{"compound": "HfMoN2", "space_group": "Pmm2, #25", "method": "r²SCAN+rVV10", "DOS within ~0.2 eV of E_F [states/eV per atom]": 0.062}
{"compound": "Co3Pt2Cu3", "space_group": "P4mm, #99", "system": "under +1.8% shear between [001] and [110]", "method": "DFT (PBEsol)", "DOS within ~0.2 eV of E_F [states/eV per atom]": 0.883, "spin polarisation of the electronic states near the Fermi level [%]": -56.12, "maximum spin magnetic moment on a single atom [Bohr magnetons]": 1.723, "ΔE vs. the undeformed cell [meV/atom]": 1.465, "τ [GPa]": 2.160}
{"compound": "Y2AgGa", "space_group": "P4/mmm, #123", "system": "under 3 GPa pressure", "method": "LAK", "DOS within ~0.2 eV of E_F [states/eV per atom]": 0.571, "Fermi velocity averaged over the Fermi surface [10⁵ m/s]": 4.127}
{"compound": "Zr2OsCu", "space_group": "P4/mmm, #123", "system": "+1.6% uniaxial deformation along [110]", "method": "DFT (PBEsol)", "remark": "doubtful: the differences between the cells may be largely numerical noise or rounding", "DOS within ~0.2 eV of E_F [states/eV per atom]": 0.806, "Fermi velocity averaged over the Fermi surface [10⁵ m/s]": 3.274}